At the HSE06 level, triclinic C16H20N2O8 (space group No. 2) shows a computed energy band gap of 2.66 eV.